gaseous SiMeBr3⁻, doublet, anion of: tribromo(methyl)silane; ωB97X-D3(BJ); largest Br–Si–C bond angle: 103 deg
bare (0001) face of ruthenium, reaction [C4H9S]* + HfI4 → I* + [C4H9S]HfI3 at a full inhibitor layer of butanethiol (bound by BuSH → C4H9S* + ½ H2; 5.7 per nm²), lateral cell area 1.57 nm², under 10 Pa of gas; transition-state theory on r²SCAN+rVV10 (remark: not checked against measurements; a higher saddle may lie on the way; an inhibitor lifts off the surface, over an unknown barrier; from a constrained structure, not a true saddle; includes a rearrangement of the surface; the separated products may be too high; the top may be a constrained point on the way into the layer; with estimated vibrations); log10 of the net rate per site in s⁻¹ at 150 °C, ignoring competing reactions: -25.8; log10 of the net rate per site in s⁻¹ at 250 °C, ignoring competing reactions: -21.2; log10 of the net rate per site in s⁻¹ at 350 °C, ignoring competing reactions: -18.0
reaction Ti(CH3CH(CH3)O)3(NH)* + H* → Ti(CH3CH(CH3)O)2(NH)* + CH3CH(CH3)OH* on N/Ti-terminated TiN(100); RPBE//rev-vdW-DF2 (remark: this method puts whole depositions too far uphill); surface reaction energy ΔE, each adsorbate in its own cell: 0.50 eV
monoclinic hafnium(IV) oxide, Ag at an interstitial site, total magnetic moment 0 μB for q = +3 and 1 μB for q = +2; DD-r²SCAN (remark: such values missed their lab check); Eem for electron capture at q = +3 (vertical, if radiative): 3.93 eV; vertical optical ionization energy, electron to the conduction band, initial charge state +2: 6.24 eV